According to rev-vdW-DF2, Al₂NP (space group P-6m2) has a lattice constant a of 3.617 Å, a cell parameter along the c axis of 7.185 Å, a theoretical density of 2.018 g/cm^3 and an average nearest-neighbor distance of 2.088 Å.
At the DFT (PBEsol) level, ordered Si₀.₅Sn₀.₅ (space group Pm-3m) (remark: doubtful: it includes the strain energy of another functional's geometry) shows an energy relative to the R3m phase of 230.2 meV per atom.